[DFT-PBEsol] wurtzite AlN with Ca on 16.7% of the cation sites and Zr on 16.7% of the cation sites, stress-free, one quasi-random Al32Ca8Zr8N48 cell, uniform polarization reversal through the layered hexagonal structure (remark: not checked against measurements): energy barrier to polarisation reversal, ΔEb = 124.5 meV per formula unit, energy offset of the reversed-polarization state from the starting state, without dopant migration = -15.4 meV per formula unit, switched charge density along c divided by two (Ps) = 109.7 μC/cm2
[r²SCAN+rVV10] Ru(0001)-(1×1)-H with H in fcc sites, reaction MoO2Cl2 → MoOCl2* + O*, 1.01 nm² cell: dTS(Mo–O) of the bond cleaved in the reaction = 2.99 Å, lower limit of the transition-state imaginary frequency = 37 cm⁻¹
[r²SCAN+rVV10] fluorine-doped silicate glass (SiOF) with 7 at% F (Si36F8O68 supercell), one HCl molecule, at one cell's bottleneck, in a ring of 11 Si and 11 O atoms, centred 1.74 Å from the nearest atom of the undisturbed glass, closest contact H to O 1.82 Å (remark: not checked against measurements; the glass is a bond-switching model): permeation energy barrier ΔE_perm (top of the easiest pathway through the glass, with the free gas as zero) = 1.00 eV, percolation barrier for diffusion through the glass, measured from the deepest site = 1.41 eV, ΔZPE (permeation barrier) = 0.07 eV
[DLPNO-CCSD(T)/CBS//B3LYP-D4 plus ωB97M-V/SMD solvation] aqueous reaction HF + H14Si9 (SMILES [SiH2]1[SiH]2[SiH2][SiH]3[SiH2][SiH]1[SiH2][SiH]3[SiH2]2) → H15FSi9 (SMILES F[SiH]1[SiH2][SiH]2[SiH2][SiH2][SiH2][SiH]([SiH2]1)[SiH2]2), undissociated molecules at 1 mol/L in pure water, no explicit solvent (remark: checked against only a few measurements; the continuum hydrates HF too weakly): ΔG_rxn at 25 °C = -62.5 kJ mol⁻¹
[r²SCAN-D4//PBE0-D3(BJ)] gas-phase reaction Ti(NH2)3(NMe2) → Ti(NH2)2(NMe2) + NH2 (remark: not checked against measurements): bond dissociation enthalpy at 298 K = 360.9 kJ mol⁻¹
[transition-state theory on CCSD(T)//PBE0-D3(BJ)] gas-phase reaction Mo(EtCp)2H2 + H2 → Mo(EtCp)H3 + EtCpH (remark: not checked against measurements; the saddle lies below the separated products; a ground state's spin is unsure; the products need a change of spin; oxidative addition wasn't searched): common logarithm of the pseudo-unimolecular rate constant in s⁻¹ at 200 °C with the co-reactant at 100 Pa = -28.2, common logarithm of the pseudo-unimolecular rate constant in s⁻¹ at 300 °C with the co-reactant at 100 Pa = -22.5, common logarithm of the pseudo-unimolecular rate constant in s⁻¹ at 400 °C with the co-reactant at 100 Pa = -18.6
[transition-state theory with Eckart tunneling on PBE0-D3(BJ)//ωB97X-D3(BJ)] the gas-phase reaction Al(CH3CH(CH3)O)(CH3)2 + cyclo[OSiH2OSiH2OSiH2OSiH2] → Al(OSiH2OSiH2OSiH2OSiH2OCH(CH3)2)(CH3)2, second reactant: a molecular model of a siloxane ring of four Si; surface modeled: silica (remark: not checked against measurements; overstated, as the saddle lies below the reactants): log₁₀[k∞(100 °C)/(cm³ molec⁻¹ s⁻¹)] = -9.6, log₁₀[k∞(200 °C)/(cm³ molec⁻¹ s⁻¹)] = -9.6, log₁₀[k∞(300 °C)/(cm³ molec⁻¹ s⁻¹)] = -10.1, log₁₀[k∞(400 °C)/(cm³ molec⁻¹ s⁻¹)] = -11.0
[PBEsol on r²SCAN geometries] Ti2N (space group P42/mnm), Ta on Ti's site (remark: not checked against measurements): solution energy of Ta relative to bulk Ta and bulk Ti = 0.66 eV
[LAK on r²SCAN geometries] amorphous In-Ga-O with In:Ga = 1:2, O atom (bonded to 3 Ga; to 1 In and 3 Ga without the defect; 3.55 Å from the defect) at an O vacancy (charge +2; the missing O was bonded to 1 In and 2 Ga; nearest metals Ga at 1.7 Å, Ga at 1.9 Å, In at 2.2 Å, In at 3.2 Å and Ga at 3.5 Å) (remark: such values missed their lab check; a learned potential made the glass): NQCC C_Q for ¹⁷O = 4.64 MHz
[hybrid DFT (HSE06)] cubic aluminum arsenide, O interstitial defect (O_i): distance between O and its nearest neighbor Al in the 0 charge state = 1.70 Å, distance between O and its nearest neighbor Al in the -2 charge state = 1.97 Å
[transition-state theory on optB88-vdW//r²SCAN+rVV10] clean W(110) surface, reaction HfCp(NMe2)3 → C11H22HfN3* + H* (by C-H scission; HfCp(NMe2)3 = (cyclopentadienyl)tris(dimethylamido)hafnium) at a full inhibitor layer of HCOOH (bound by HCOOH → CHO2* + ½ H2; 7.4 per nm²), less one molecule per cell,, 1.48 nm² cell, gas at 10 Pa (remark: not checked against measurements; a product has no bond to the surface, and might desorb; with estimated vibrations): log10 of the backward rate constant (s⁻¹) at 250 °C = 11.1
[HSE06 on r²SCAN geometries] amorphous indium gallium zinc oxide with an atomic ratio of In:Ga:Zn = 5:1:6, Zn atom (bonded to 4 O at 1.94 to 2.07 Å), defect-free, quenched sample 3 (remark: such values missed their lab check; a learned potential made the glass): ⁶⁷Zn NMR quadrupolar coupling parameter C_Q = 15.9 MHz
[ωB97M-V//ωB97X-D3(BJ)] gas-phase dissociation BMeI⁻ → BMe + I⁻ (remark: not checked against measurements): ΔE_diss(0 K) = 0.46 eV
[DFT (r2SCAN)] zinc blende AlN with compensating vacancies on 2.08% of the cation sites and compensating vacancies on 2.08% of the N sites, stress-free, Al47N47 cell (remark: not checked against measurements): relative energy with respect to the wurtzite phase = 63.4 meV per formula unit
[r²SCAN-D4//ωB97X-D3(BJ)] gas-phase dissociative ionization e⁻ + CoCp(CO)(NH3) → Co(CO)(NH3) + Cp⁺ + 2 e⁻ (remark: not checked against measurements; the double hybrid and the other functionals disagree; a ground state's spin is unsure): reaction threshold energy from thermochemistry at 0 K = 10.90 eV
[r²SCAN+rVV10] the 180° domain wall on (100) in polar orthorhombic (Pca21) ZrO2, with the tetragonal pattern kept and the polar layers shifted by half a cell, at -2% biaxial strain across the polar axis: ⟨d(Zr)⟩ in the domain interior = 2.143 Å, average bond length of Zr at the domain wall = 2.203 Å, avg. Zr bond length, DW migration TS = 2.187 Å
[r²SCAN+rVV10 on rescaled r²SCAN geometries] TiSi2 (titanium disilicide) (space group No. 70), bound Br–vacancy pair, with the vacancy on the Ti site,, Br next to 4 Ti and 10 Si, one Si atom moved from its own site to a site of Ti, including the vacancy's formation, Br taken from Br2 gas, removed Ti referred to the pure element (remark: not checked against measurements): dissolution energy neglecting zero-point vibrations = 5.44 eV, solution energy including r2SCAN zero-point energy = 5.46 eV
[DFT (r2SCAN)] amorphous In-Ga oxide (In:Ga = 1:1), O atom (bonded to 2 In and 2 Ga; 2.81 Å from the defect) at an O vacancy holding two H (charge +2; as one H on metal and a hydroxyl; the missing O was bonded to 1 In and 2 Ga; nearest metals Ga at 1.6 Å, In at 2.1 Å, Ga at 2.7 Å, Ga at 3.0 Å and In at 3.2 Å) (remark: such values missed their lab check; a learned potential made the glass): NQCC C_Q for ¹⁷O = -3.28 MHz, EFG asymmetry parameter η = 0.66
[optB86b-vdW on r²SCAN geometries] MoN (molybdenum mononitride) (space group No. 62), vacancy-mediated migration of Co, on Mo's site, paired with a vacancy of Mo, axes b < c < a (remark: not checked against measurements; the perfect host can distort, which makes this less sure): binding energy of the solute–vacancy pair (positive values mean binding) = -0.05 eV
[RPBE on rescaled rev-vdW-DF2 geometries] Zn substituting for one Nb atom at a depth of 1.2 Å in Si-terminated NbSi2(10-12) (remark: the same calculation in rev-vdW-DF2 missed its lab check on pure metals): E_f(Zn_Nb) with respect to solid Zn and Nb = 1.80 eV, segregation energy relative to the equivalent site 4.1 Å below the surface (negative if this site is favored) = -1.77 eV
[r²SCAN+rVV10] O vacancy near the SiO2/Si0.75Ge0.25(001) interface, with Si0.75Ge0.25 strained to Si, 5.7 Å into the amorphous SiO2 from interface 1, total charge 0, reaction: Si-Si + H2 → Si-H + H-Si (remark: one path at one site in one model; not checked against measurements): activation barrier in the forward direction = 1.69 eV, energy of the transition state relative to the final state = 3.35 eV, energy difference between final and initial states, E_f − Ei = -1.66 eV
[DFT (r2SCAN)] hexagonal Laves phase YOs2, r2SCAN structure: average Fermi velocity = 3.51 ×10⁵ m/s
[HSE06 on r²SCAN geometries] amorphous In-Ga-Zn oxide (In:Ga:Zn = 2:2:1), Zn atom (bonded to 4 O; 2.95 Å from the defect) at interstitial H (charge -1; as a hydroxyl; nearest metals Zn at 2.5 Å, Ga at 2.5 Å, In at 2.8 Å, Zn at 2.8 Å and In at 3.0 Å) (remark: such values missed their lab check; a learned potential made the glass; metals trap two of the electrons, and in HSE06 such forms are almost never as stable as charge +1): ⁶⁷Zn NMR quadrupolar coupling parameter C_Q = 13.4 MHz
[ωB97X-D3(BJ)] gaseous Htfac⁺, doublet, rearranged, cation of: trifluoroacetylacetone (enol): min. signed Hirshfeld charge on one F atom = -0.06 e, maximum Hirshfeld partial charge among the F atoms = -0.03 e, Hirshfeld spin on each F = 0.00